DFT results

crystal & symmetry & case & theory & result \\
\hline
monoclinic Sm$_{2}$CoAlO$_{6}$ & P2$_{1}$/c & - & r2SCAN+U & four-phonon contribution to the total scattering rate of heat-carrying phonons at 300 K (BTE, r2SCAN+U) 4 %; largest eigenvalue of κ$_{lat}$ (r2SCAN+U, phonon BTE, T = 300 K) 8.20 W/mK; phonon mean free path at 50% cumulative lattice thermal conductivity at 300 K (BTE, r2SCAN+U) 104.8 nm; average κ$_{L}$ at 300 K without isotope scattering (r2SCAN+U, phonon BTE) 7.83 W/mK \\
Mn2F5 & P-1 & temperature: 300 & r2SCAN+U & four-phonon contribution to the total scattering rate of heat-carrying phonons at 300 K (BTE, r2SCAN+U) 25 %; phonon mean free path at 50% cumulative lattice thermal conductivity at 300 K (BTE, r2SCAN+U) 2.6 nm \\